Computed values

We ran r2SCAN+U on Ti8O13 (R-3) and found that its shear modulus G is 67 GPa and its Young's modulus of elasticity is 176 GPa.

When Sc2GeTe4 (C2/m) is calculated with r2SCAN+rVV10, the shear modulus G is 25 GPa and the Young's modulus of elasticity is 63 GPa.

We ran r²SCAN on V3GeC (Cmcm) and found that its shear modulus G is 106 GPa and its Young's modulus of elasticity is 272 GPa.

We ran r²SCAN on rhombohedral Ni3C and found that its shear modulus G is 71 GPa and its Young's modulus of elasticity is 193 GPa.